| crystal | symmetry | functional | result |
|---|---|---|---|
| BaSr2MgSe4 | Cmcm | r2SCAN+rVV10 | K/G 2.10; longitudinal acoustic velocity 3.94 km s⁻¹; transverse elastic wave velocity vt 2.13 km s⁻¹; average elastic wave velocity vm 2.37 km s⁻¹; T_Debye 226 K; κ_min 0.47 W/(m K) |
| Tl2RaO2 | R-3m, No. 166 | r2SCAN with spin–orbit coupling | energy separation of the spin-split valence bands 0.00 meV; k-linear spin-splitting coefficient of the valence band 0.00 eV Å; conduction band spin-splitting energy 0.00 meV; SOC-induced spin-splitting parameter α (conduction band) 0.00 eV Å |
| Rb3PaSn2S6 | C2/m, No. 12 | r2SCAN+rVV10 | formation enthalpy -1.3 eV atom⁻¹ |
| Y8GeSb4Se3 | R-3m | r2SCAN+rVV10 | ε″ (interband, 0.5 eV) 5.3; ε″ (interband, 0.75 eV) 1.8; ε″ (interband, 1 eV) 4.1; ε″ (interband, 1.25 eV) 7.9; ε″ (interband, 1.5 eV) 7.3; ε″ (interband, 2 eV) 8.5 |
| LiAg2VO4 | I-4 | DFT-r2SCAN | electron eff. mass (ab plane) 0.69 m0; electron mass parallel to the c-axis 1.1 m0 |
| BaVO3 | Cm | r2SCAN+U | spin splitting between the valence band edges 1.75 eV; opposite-spin conduction band edge above the CBM 0.11 eV |
| Sr2ZnAl | Amm2, No. 38 | DFT-r2SCAN | Vzz at the Zn nucleus -7.24 ×10²¹ V/m²; Zn quadrupolar asymmetry parameter ηQ 0.39; modulus of the zinc nuclear quadrupole coupling e²Qq/h 21.4 MHz; highest Zn NQR frequency 6.23 MHz; Vzz at the Al nucleus 1.88 ×10²¹ V/m²; Al quadrupolar asymmetry parameter ηQ 0.78 |
| ordered Sr0.5Ca0.5Mg3 | Amm2, No. 38 | DFT-r2SCAN | Vzz at the Sr nucleus 1.32 ×10²¹ V/m²; Sr quadrupolar asymmetry parameter ηQ 0.84; modulus of the strontium nuclear quadrupole coupling e²Qq/h 9.77 MHz; highest Sr NQR frequency 1.53 MHz; Vzz at the Ca nucleus -0.88 ×10²¹ V/m²; Ca quadrupolar asymmetry parameter ηQ 0.51 |